Calculated properties

With r2SCAN meta-GGA, we obtain for orthorhombic PtCuPd4Fe2 (Cmmm) (pressure: 16 GPa) a distance from Pt to its farthest first-shell neighbor of 2.692 Å and a (V − V0)/V0 of -6.818 %. Calculations on monoclinic PtNiNb (C2/c) ((001)-plane biaxial strain: +3%) with r2SCAN meta-GGA yield a distance from Pt to its farthest first-shell neighbor of 2.863 Å and a perpendicular strain ε⊥ along the (001) normal of -2.169 %. With r2SCAN meta-GGA, we obtain for orthorhombic In3Pd3Pt3Sc2Zr (Imm2) ((100)-plane biaxial strain: +2%) a distance from Pt to its farthest first-shell neighbor of 2.920 Å and a perpendicular strain ε⊥ along the (100) normal of -1.963 %. With r2SCAN meta-GGA, we obtain for monoclinic Pt10TaHf (C2/m) ((001)-plane biaxial strain: -1%) a distance from Pt to its farthest first-shell neighbor of 2.931 Å and a perpendicular strain ε⊥ along the (001) normal of 1.243 %. With r2SCAN+D3(BJ), we obtain for PtS2Cl6 (P-1) (at 6 GPa) a distance from Pt to its farthest first-shell neighbor of 2.289 Å and a (V − V0)/V0 of -18.26 %. With r2SCAN+rVV10, we obtain for PtSBr2 (P21/m) (+2% biaxial strain in the (100) plane) a distance from Pt to its farthest first-shell neighbor of 2.502 Å and a perpendicular strain ε⊥ along the (100) normal of -2.483 %. Calculations on Pt3TeS5 (Cm) (-3% uniaxial strain along [010]) with r2SCAN+D3(BJ) yield a distance from Pt to its farthest first-shell neighbor of 2.641 Å and an avg. transverse strain εT of 1.896 %. With r2SCAN meta-GGA, we obtain for PtAu5 (C2/m) (at 12 GPa) a distance from Pt to its farthest first-shell neighbor of 2.859 Å and a (V − V0)/V0 of -5.833 %. Calculations on B19 VPt (Pmma) (+0.8% uniaxial strain along [010]) with r2SCAN meta-GGA yield a distance from Pt to its farthest first-shell neighbor of 2.785 Å and an avg. transverse strain εT of -0.168 %. Calculations on orthorhombic PtSi (Pnma) with DFT (PBEsol) yield a distance from Pt to its farthest first-shell neighbor of 2.899 Å. Calculations on orthorhombic Al3PtNb2 (Cmmm) ((001)-plane biaxial strain: -1%) with r2SCAN meta-GGA yield a distance from Pt to its farthest first-shell neighbor of 2.964 Å and a perpendicular strain ε⊥ along the (001) normal of 0.947 %. With r2SCAN meta-GGA, we obtain for monoclinic ordered Ta0.5Nb0.5Pt (C2/m) ((001)-plane biaxial strain: +2.4%) a distance from Pt to its farthest first-shell neighbor of 2.956 Å and a perpendicular strain ε⊥ along the (001) normal of -1.727 %. With r2SCAN meta-GGA, we obtain for orthorhombic Zn2Pt2IrNiTa2 (C222) ((001)-plane biaxial strain: -0.8%) a distance from Pt to its farthest first-shell neighbor of 2.836 Å and a perpendicular strain ε⊥ along the (001) normal of 0.771 %. Calculations on La4NiPt3Si4 (C2) (at 1 GPa) with r2SCAN meta-GGA yield a distance from Pt to its farthest first-shell neighbor of 2.479 Å and a (V − V0)/V0 of -0.904 %.